DFT results

Mn3Ir7Al6 (space group P4mm), (2 0 1) surface
functional: r2SCAN meta-GGA
surface energy: 2.19 J/m²

Rb2HgP (space group R-3m), (10-11) surface
functional: r2SCAN+rVV10
surface energy: 0.25 J/m²

Bi3ScMo2O12 (space group C2/c), (1 0 0) surface
functional: r2SCAN meta-GGA
surface energy: 0.51 J/m²

Ag3CuTeS (space group P21), (1 0 -1) surface
functional: r2SCAN+rVV10
remark: perhaps lowered by a distortion
surface energy: 0.41 J/m²

Mg2CoO4 (space group P4122), (110) surface
functional: r2SCAN meta-GGA
surface energy: 1.32 J/m²

half-Heusler VCoSb, (1 0 0) surface
functional: r2SCAN+rVV10
surface energy: 1.70 J/m²

Ba2Sr3Si7 (space group P-62m), (30-31) surface
functional: r2SCAN meta-GGA
surface energy: 0.74 J/m²

Co5AlSi2 (space group P4/mmm), (1 1 3) surface
functional: r2SCAN meta-GGA
surface energy: 2.26 J/m²